First-principles data

1. Si dangling bond back-bonded to three N atoms near the interface of Si<sub>3</sub>N<sub>4</sub> on the polar faces of Al<sub>0.25</sub>Ga<sub>0.75</sub>N, 1.0 Å into the amorphous Si3N4 from interface 2, the N face, (000-1), of Al0.25Ga0.75N against Si3N4, total charge +1, reaction: Si-H + H on an anion → bare Si + H2: r²SCAN (remark: one path at one site in one model; not checked against measurements) energy of the reaction's starting state measured from an isolated uncharged dangling bond, H<sub>2</sub> in vacuum and a hole at the Al<sub>0.25</sub>Ga<sub>0.75</sub>N valence-band top -3.92 eV, saddle-point energy referenced to the lone neutral dangling bond, a free H<sub>2</sub> molecule and a hole at the Al<sub>0.25</sub>Ga<sub>0.75</sub>N VBM -2.08 eV
2. dangling bond on an N atom bonded to three Ga, near SiO<sub>2</sub>/polar-Al<sub>0.25</sub>Ga<sub>0.75</sub>N interfaces, 0.9 Å into the Al0.25Ga0.75N from interface 2, the N face, (000-1), of Al0.25Ga0.75N against SiO2, total charge +1, reaction: N-H + H on an anion → bare N + H2: HISS (remark: one path at one site in one model; not checked against measurements) energy of the reaction's starting state measured from an isolated uncharged dangling bond, H<sub>2</sub> in vacuum and a hole at the Al<sub>0.25</sub>Ga<sub>0.75</sub>N valence-band top -6.35 eV